First-principles data

At the DFT (PBEsol) level, Ca1 Mn2 P2 (#164) shows a length of lattice vector a of 3.726 angstrom, a lattice parameter c of 6.686 angstrom, a density of 4.376 g/cc and a mean distance to the closest neighbouring atom of 2.355 angstrom.

According to DFT (r2SCAN), F6 Sr1 Zn2 (#12) has a length of lattice vector a of 10.19 angstrom, a b-axis lattice constant of 4.010 angstrom, a lattice parameter c of 7.388 angstrom, a density of 4.191 g/cc, a mean distance to the closest neighbouring atom of 2.042 angstrom and a lattice angle β of the conventional cell of 119.2 deg.

According to DFT (r2SCAN), Hf1 In4 Ta1 (#123) has a length of lattice vector a of 4.280 angstrom, a lattice parameter c of 7.308 angstrom, a density of 10.16 g/cc, a mean distance to the closest neighbouring atom of 2.919 angstrom, a min. Ta–1NN distance of 3.026 angstrom and a longest Ta bond length in the first coordination shell of 3.084 angstrom.

According to DFT (r2SCAN), WMoO4 (Cmmm) (-0.75% uniaxial strain along [001]) has a length of lattice vector a of 6.983 angstrom, a b-axis lattice constant of 7.013 angstrom, a lattice parameter c of 2.675 angstrom, a density of 8.716 g/cc, a mean distance to the closest neighbouring atom of 1.963 angstrom and a min. O–1NN distance of 1.941 angstrom.

At the DFT (r2SCAN) level, Al6 As2 P1 Sb3 (#156) (-1.5% biaxial strain parallel to (0001)) shows a length of lattice vector a of 4.093 angstrom, a lattice parameter c of 20.73 angstrom, a density of 3.909 g/cc, a mean distance to the closest neighbouring atom of 2.494 angstrom, a min. As–1NN distance of 2.464 angstrom and a longest As bond length in the first coordination shell of 2.494 angstrom.

According to DFT (r2SCAN), Ta5 V1 (#123) (+1.5% axial strain in the [110] direction) has a length of lattice vector a of 3.270 angstrom, a lattice parameter c of 9.751 angstrom, a density of 15.22 g/cc, a mean distance to the closest neighbouring atom of 2.788 angstrom, a min. Ta–1NN distance of 2.743 angstrom and a longest Ta bond length in the first coordination shell of 3.364 angstrom.

According to DFT (r2SCAN), Ag1 Au1 Pd1 (#107) has a length of lattice vector a of 2.859 angstrom, a lattice parameter c of 12.09 angstrom, a density of 13.82 g/cc and a mean distance to the closest neighbouring atom of 2.826 angstrom.

At the DFT (PBEsol) level, K2 Li2 O4 Th1 (#12) (-0.75% biaxial strain parallel to (001)) shows a length of lattice vector a of 12.13 angstrom, a b-axis lattice constant of 3.590 angstrom, a lattice parameter c of 8.632 angstrom, a density of 4.568 g/cc, a mean distance to the closest neighbouring atom of 2.169 angstrom and a min. Li–1NN distance of 1.913 angstrom.

According to DFT (r2SCAN), Cu2Si (Fm-3m) has a length of lattice vector a of 5.480 angstrom, a density of 6.263 g/cc and a mean distance to the closest neighbouring atom of 2.373 angstrom.

According to DFT (r2SCAN), ordered In0.25Al0.75N (#156) has a length of lattice vector a of 3.203 angstrom, a lattice parameter c of 10.46 angstrom, a density of 4.497 g/cc, a mean distance to the closest neighbouring atom of 1.909 angstrom, a min. In–1NN distance of 2.068 angstrom and a longest In bond length in the first coordination shell of 2.194 angstrom.

According to DFT (r2SCAN), As1 Cu1 Si1 Te1 (#160) has a length of lattice vector a of 4.038 angstrom, a lattice parameter c of 19.91 angstrom, a density of 5.213 g/cc and a mean distance to the closest neighbouring atom of 2.420 angstrom.

According to DFT (r2SCAN), ordered Sr0.5Ca0.5GeSe2 (#10) (+2.4% biaxial strain parallel to (001)) has a length of lattice vector a of 7.396 angstrom, a b-axis lattice constant of 4.268 angstrom, a lattice parameter c of 7.127 angstrom, a density of 4.630 g/cc, a mean distance to the closest neighbouring atom of 2.930 angstrom and a min. Ca–1NN distance of 3.000 angstrom.

According to DFT (r2SCAN), Ag1 C1 N1 O1 (#148) (pressure: 4 GPa) has a length of lattice vector a of 14.69 angstrom, a lattice parameter c of 5.629 angstrom, a density of 4.260 g/cc and a mean distance to the closest neighbouring atom of 1.427 angstrom. Measurements on Ag1 C1 N1 O1 (trigonal, R-3) at ambient pressure find a = 15.427, c = 5.726 Å (single crystal, X-ray diffraction) and a density of 3.796 g/cm³ (single crystal, X-ray density, X-ray diffraction).

According to DFT (r2SCAN), KTl2TaO4 (Cm) (-0.5% biaxial strain in the (001) plane) has a length of lattice vector a of 10.48 angstrom, a b-axis lattice constant of 6.329 angstrom, a lattice parameter c of 5.959 angstrom, a density of 6.817 g/cc, a mean distance to the closest neighbouring atom of 2.100 angstrom and a min. K–1NN distance of 2.626 angstrom.

At the DFT (PBEsol) level, La6 Mn1 N2 Zn1 (#139) (-1.2% biaxial strain parallel to (110)) shows a length of lattice vector a of 5.349 angstrom, a lattice parameter c of 15.98 angstrom, a density of 7.134 g/cc, a mean distance to the closest neighbouring atom of 2.576 angstrom, a min. Zn–1NN distance of 3.136 angstrom and a longest Zn bond length in the first coordination shell of 3.136 angstrom.

According to hybrid DFT (HSE06), ordered Rb0.5K0.5SbS2 (#5) has a length of lattice vector a of 8.979 angstrom, a b-axis lattice constant of 9.744 angstrom, a lattice parameter c of 6.896 angstrom, a density of 3.193 g/cc, a mean distance to the closest neighbouring atom of 2.649 angstrom and a lattice angle β of the conventional cell of 121.2 deg.

At the DFT (r2SCAN) level, ordered GaP0.25Sb0.75 (#38) shows a length of lattice vector a of 4.218 angstrom, a b-axis lattice constant of 8.442 angstrom, a lattice parameter c of 11.94 angstrom, a density of 5.274 g/cc and a mean distance to the closest neighbouring atom of 2.516 angstrom.

According to DFT (r2SCAN), Cr1 Fe1 Ir2 (#119) has a length of lattice vector a of 3.695 angstrom, a lattice parameter c of 7.838 angstrom, a density of 15.27 g/cc and a mean distance to the closest neighbouring atom of 2.613 angstrom.

According to DFT (r2SCAN), Ba2NiZn (R3m) has a length of lattice vector a of 4.400 angstrom, a lattice parameter c of 25.60 angstrom, a density of 4.627 g/cc and a mean distance to the closest neighbouring atom of 2.924 angstrom.

According to DFT (r2SCAN), Mn3Ga2Al (Cmmm) has a length of lattice vector a of 3.797 angstrom, a b-axis lattice constant of 11.41 angstrom, a lattice parameter c of 3.727 angstrom, a density of 6.814 g/cc and a mean distance to the closest neighbouring atom of 2.656 angstrom.

At the DFT (r2SCAN) level, Si3CGe2 (I-4m2) (-3.6% uniaxial strain along [110]) shows a length of lattice vector a of 3.577 angstrom, a lattice parameter c of 15.77 angstrom, a density of 3.980 g/cc, a mean distance to the closest neighbouring atom of 2.179 angstrom, a min. C–1NN distance of 2.047 angstrom and a longest C bond length in the first coordination shell of 2.047 angstrom.

According to DFT (r2SCAN), Al1 Ge1 Ni1 (#216) has a length of lattice vector a of 5.590 angstrom, a density of 6.019 g/cc, a mean distance to the closest neighbouring atom of 2.421 angstrom, a min. Ni–1NN distance of 2.421 angstrom and a longest Ni bond length in the first coordination shell of 2.421 angstrom.

At the r2SCAN+D3(BJ) level, S2 Zr3 (#139) shows a length of lattice vector a of 3.551 angstrom, a lattice parameter c of 15.14 angstrom, a density of 5.875 g/cc, a mean distance to the closest neighbouring atom of 2.630 angstrom and an average distance d_avg from S to the 5 nearest atoms of 2.630 angstrom.

At the DFT (r2SCAN) level, C1 F2 In2 (#164) shows a length of lattice vector a of 3.582 angstrom, a lattice parameter c of 5.896 angstrom, a density of 7.088 g/cc and a mean distance to the closest neighbouring atom of 2.356 angstrom.